First-principles data

diamond cubic Si (space group Fd-3m), substitutional phosphorus (PSi), 1 in every 54 substituted by LDA (remark: doubtful) -> total spin moment ms of the cell 0.000 μ_B, highest spin moment of any atom 0.000 μ_B
ordered Ga0.75Al0.25N (space group Cm), neutral missing gallium atom (VGa) (site 3 of 6), 32-atom supercell, referenced to the pure elements by PET-OMat-S+D3(BJ) (machine-learned potential) -> E_f 7.60 eV
Ti3Cr2MoN6 (space group P-6) by PBEsol -> highest spin moment of any atom 0.359 μ_B, energy relative to the composition-weighted average of TiMoN2 and TiCrN2 in their P-6 forms 2.196 meV/atom
CuSbS2 (space group Pnma), (100) surface, 6.0 Å film by PBE+D3(BJ) -> CBM depth below vacuum 4.65 eV [expt.: CuSbS2 (Pnma): electron affinity 3.43 eV (XPS)]
InSn(010) surface (space group C2/m), 8.5 Å thick film by AM05 (remark: doubtful: it includes the strain energy of another functional's geometry) -> specific surface energy 0.41 J/m2
InGaS2 (space group P3m1), sheet, 1 layer by HSE06 (remark: doubtful) -> CBM depth below vacuum 4.10 eV
TaNbW2Mo2(010) surface (space group Amm2), 4.5 Å thick film by PBE (remark: doubtful: it includes the strain energy of another functional's geometry) -> specific surface energy 2.76 J/m2
ordered Sn0.1Si0.4Ge0.5 (space group Cm), substitutional phosphorus impurity at the germanium site (PGe) (next to 4 Si), 1 in every 15 substituted by PBEsol -> energy of substitution 0.43 eV